DFT results

Within DFT-PBEsol, CsRbAgAuCl6 (F-43m) is found to have a heat of formation of -1.09 eV atom⁻¹.
LiLaMo2O8 (I-4) (at p = 4 GPa) was studied in HSE06@PBE, where its calculated bandgap equals 5.27 eV.
BaAl2Si2 (Pnma) ((001) biaxial strain, ε = -2.25%) was studied in PET-OMAD-S (machine-learned potential), where its energy difference ΔE with respect to the unstrained lattice equals 7.871 meV atom⁻¹ and its average in-plane stress (tensile positive) equals -2.551 GPa.
Co5Pd (R32) (-2% uniaxial strain along [1-100]) was studied in DFT-PBEsol, where its atomic volume equals 11.1 Å³/atom.